Calculated properties

## clean Ru(0001) vs. a-Si₃N₄ bearing 4.3 NH₂/nm² and 4.3 NH/nm², initial uptake of bis(ethylcyclopentadienyl)ruthenium after the inhibitor butanal (100 Pa; a full layer wherever it stays), precursor supplied at 10 Pa
transition-state theory on r2SCAN+rVV10 (no better than guessing on published processes) results
remark: this method missed its lab check on sticking probabilities; first steps on ideal surfaces, not a film's selectivity; one patch of a glass that a learned potential made; the slab has a lower form; this approach missed its lab check on selectivity; uptake on Ru(0001) is rough; uptake on Si3N4 is rough
decadic logarithm of the uptake rate ratio r(Ru(0001))/r(Si₃N₄) at 150 °C: 11.7
decadic logarithm of the uptake rate ratio r(Ru(0001))/r(Si₃N₄) at 250 °C: 9.5
decadic logarithm of the uptake rate ratio r(Ru(0001))/r(Si₃N₄) at 350 °C: 7.9